According to LDA, SnTiO$_2$S [Pmm2, #25] has a formation enthalpy of -1.95 eV atom⁻¹.
At the PET-MAD-S 1.6 (machine-learned potential) level, Sn$_4$Ge$_5$C [R3m, #160] shows a formation enthalpy of 0.41 eV atom⁻¹.
According to SCAN, TiV$_2$NbO$_8$ [C2/m, #12] (remark: doubtful: it includes the strain energy of another functional's geometry) has a formation enthalpy of -2.95 eV atom⁻¹.
At the SevenNet-l3i5 (machine-learned potential) level, La$_5$ScO$_9$ [P3m1, #156] shows a formation enthalpy of -3.38 eV atom⁻¹.
According to MACE-MPA-0 (machine-learned potential), WAsBr [P$\bar{6}$m2, #187] (remark: doubtful: it includes the strain energy of another functional's geometry) has a formation enthalpy of 0.16 eV atom⁻¹.
At the SevenNet-0 (machine-learned potential) level, Al$_6$C$_5$ [C2/m, #12] shows a formation enthalpy of 0.28 eV atom⁻¹.
At the MACE-MPA-0 (machine-learned potential) level, CaMnB$_4$C$_4$ [P4/m, #83] shows a formation enthalpy of 0.04 eV atom⁻¹.
At the PBEsol level, Ni$_5$Ge$_3$ [Cmmm, #65] shows a formation enthalpy of -0.30 eV atom⁻¹.
According to PBE+D3(BJ), ZrReS$_4$ [P$\bar{6}$m2, #187] has a formation enthalpy of -0.92 eV atom⁻¹.
According to WC, BaSrNb2O6 [Fm-3m] (remark: doubtful: it includes the strain energy of another functional's geometry) has a formation enthalpy of -3.09 eV atom⁻¹.
At the rev-vdW-DF2 level, VHfSe$_2$S$_2$ [P3m1, #156] shows a formation enthalpy of -1.14 eV atom⁻¹.
According to PW91, Sn$_2$Ge$_3$Si$_3$ [Cm, #8] has a formation enthalpy of 0.08 eV atom⁻¹.
According to PBE, filled skutterudite LaFe4As12 [Im-3] has a formation enthalpy of -0.41 eV atom⁻¹.
According to r2SCAN, Sn2Ge2C [Cm] has a formation enthalpy of 0.51 eV atom⁻¹.
According to PBE, Sc$_2$InGaS$_6$ [P$\bar{3}$m1, #164] has a formation enthalpy of -1.02 eV atom⁻¹.
According to PBEsol, Ge$_5$Sn$_3$ [Pmm2, #25] has a formation enthalpy of 0.04 eV atom⁻¹.
At the PBE level, HfZrNb2N4 [Pmm2] shows a formation enthalpy of -1.49 eV atom⁻¹.
According to PBE+U, Co$_2$MnFe$_3$O$_8$ [R$\bar{3}$m, #166] has a formation enthalpy of -1.66 eV atom⁻¹.
At the PBE level, BaBiO3 [Pm-3m] (started as Pm-3m) shows a formation enthalpy of -1.75 eV atom⁻¹.
According to r2SCAN, PtGe$_2$ [Pnnm, #58] (remark: doubtful: it includes the strain energy of another functional's geometry) has a formation enthalpy of -0.33 eV atom⁻¹.
According to PBEsol, AgCuMn2P2 [Pmm2] has a formation enthalpy of -0.09 eV atom⁻¹.
According to PBEsol, Ni$_3$Cu$_3$Sn$_2$ [Pmm2, #25] (remark: doubtful: it includes the strain energy of another functional's geometry) has a formation enthalpy of -0.11 eV atom⁻¹.
According to LDA, Mg$_4$As$_2$Se [P4/mmm, #123] has a formation enthalpy of -0.53 eV atom⁻¹.
According to LDA, Mg$_2$PbSbBr$_3$ [P4/mmm, #123] has a formation enthalpy of -0.97 eV atom⁻¹.